{"compound": "Ta2O5", "space_group": "Cmmm", "system": "(010) surface, 19.3 Å film", "method": "LDA", "average nearest-neighbor distance ⟨dNN⟩ [angstrom]": 1.923, "vertical distance between the film's topmost and bottommost nuclei [angstrom]": 17.42, "closest atom–atom distance [angstrom]": 1.872}
{"compound": "In₂GaSb₃ (100) surface", "space_group": "#44", "system": "d_slab = 6.8 Å", "method": "r2SCAN", "average nearest-neighbor distance ⟨dNN⟩ [angstrom]": 2.723, "vertical distance between the film's topmost and bottommost nuclei [angstrom]": 5.132, "closest atom–atom distance [angstrom]": 2.635}